Calculated properties

With DFT-PBEsol, we obtain for a sheet of VS2 (+3% uniaxial strain in its plane, at right angles to a shortest lattice vector) a spin polarisation near the Fermi level of -15.83 %, a largest atomic spin magnetic moment of 0.718 μ_B, an elastic strain energy of 7.282 meV atom⁻¹ and a σ2D (uniaxial, tensile positive) of 2.806 N/m.
Calculations on alpha-VSr₂O₄ (+0.75% (110) biaxial strain) with vdW-DF-cx yield a magnetization M of 0.12 Bohr magnetons per atom.